{"formula": "Ga3InSeS3", "sg": "P3m1", "case": "(0001) in-plane biaxial strain of -0.8%", "xc": "PBE+D3(BJ)", "remark": "without LO-TO splitting", "highest zone-center phonon [cm⁻¹]": 343}
{"formula": "iron selenide (FeSe)", "case": "2D sheet, in-plane strain: -0.8%, biaxial", "xc": "PET-OMat-S (machine-learned potential)", "remark": "without LO-TO splitting", "highest zone-center phonon [cm⁻¹]": 322}
{"formula": "Ag2YPS4", "sg": "C2/m", "xc": "PET-OMAD-S (machine-learned potential)", "remark": "without LO-TO splitting", "highest zone-center phonon [cm⁻¹]": 297}
{"formula": "TaLi2SbO6", "sg": "R3", "xc": "MACE-MPA-0 (machine-learned potential)", "remark": "without LO-TO splitting", "highest zone-center phonon [cm⁻¹]": 805}
{"formula": "IrPt intermetallic", "sg": "P4/mmm", "xc": "DFT-PBE", "remark": "without LO-TO splitting", "highest zone-center phonon [cm⁻¹]": 184}
{"formula": "B2NP", "sg": "R3m", "case": "+2% biaxial strain in the (0001) plane, other dimensions held", "xc": "GFN1-xTB (tight binding)", "remark": "without LO-TO splitting", "highest zone-center phonon [cm⁻¹]": 930}
{"formula": "Al6GaSbAs6", "sg": "Cm", "xc": "PET-MAD-S 1.6 (machine-learned potential)", "remark": "without LO-TO splitting", "highest zone-center phonon [cm⁻¹]": 378}
{"formula": "lanthanum lutetium indium oxide LaLuIn2O6", "sg": "R32", "case": "with the lattice vectors of LaBiIn2O6", "xc": "MACE-MPA-0 (machine-learned potential)", "remark": "without LO-TO splitting", "highest zone-center phonon [cm⁻¹]": 570}
{"formula": "CuAu-ordered GaInSb2", "case": "(001) in-plane biaxial strain of -1%", "xc": "DFT (LDA)", "remark": "without LO-TO splitting", "highest zone-center phonon [cm⁻¹]": 212}
{"formula": "hafnium ruthenium silicide HfRuSi", "sg": "F-43m", "xc": "SevenNet-l3i5 (machine-learned potential)", "remark": "without LO-TO splitting", "highest zone-center phonon [cm⁻¹]": 253}
{"formula": "barium titanium oxide BaTiO2", "sg": "R3m", "xc": "SevenNet-0 (machine-learned potential)", "remark": "without LO-TO splitting", "highest zone-center phonon [cm⁻¹]": 585}
{"formula": "α-titanium", "sg": "P63/mmc", "xc": "optB88-vdW", "remark": "without LO-TO splitting", "highest zone-center phonon [cm⁻¹]": 188}